Simulation summary

A neutral sulfur vacancy in S₂Se₂TaW in No. 187 (supercell size: 24 atoms, reference: pure elements) was studied in PBE+D3(BJ), where its formation enthalpy equals 4.02 eV. A neutral tellurium vacancy (site 3 of 4) in kochkarite (Bi₄PbTe₇) (supercell size: 36 atoms, reference: pure elements) was studied in PET-OMAD-S+D3(BJ) (machine-learned potential), where its formation enthalpy equals 1.61 eV. A neutral silicon vacancy in ordered Ge₀.₅Si₀.₅O₂ in No. 20 (supercell size: 24 atoms, reference: pure elements) was studied in PBEsol, where its formation enthalpy equals 14.87 eV. Within r2SCAN+D3(BJ), a neutral In-on-Al antisite in InGa2AlP4 in Cm (32-atom cell, from the pure elements) (remark: doubtful: it includes the strain energy of another functional's geometry) is found to have a formation enthalpy of 0.89 eV. The neutral lithium self-interstitial in rock-salt lithium chloride (supercell of 54 atoms, under lithium-rich conditions) was studied in r²SCAN (remark: doubtful: it includes the strain energy of another functional's geometry), where its formation enthalpy equals 3.53 eV. A neutral hafnium vacancy in HfN (hafnium nitride) in No. 139 (N-rich chemical potentials, 32 atoms per supercell, biaxial ε∥ = +0.75% in (001)) was studied in r²SCAN, where its formation enthalpy equals -2.06 eV. Within r²SCAN, a neutral germanium-on-rhodium antisite in MnP-type rhodium germanide (supercell of 32 atoms, under germanium-rich conditions) is found to have a formation enthalpy of 0.80 eV. Neutral interstitial oxygen in Li₂Y in No. 227 (supercell of 24 atoms, under yttrium-rich conditions) was studied in PBE (remark: doubtful: it includes the strain energy of another functional's geometry), where its formation enthalpy equals -5.46 eV.